Calculated properties

A Ga atom (neighbours O at 1.81, 1.85, 1.93, 1.95 and 2.09 Å; nearest metal In at 3.02 Å) in a-InGaZnO (In:Ga:Zn = 5:1:6) (undefected host, quenched structure no. 4) was studied in HSE06 ΔSCF on r2SCAN geometries (remark: not checked against measurements; a learned potential made the glass), where its Ga 2p core-level binding energy shift relative to the Ga average in the defect-free film equals -0.21 eV.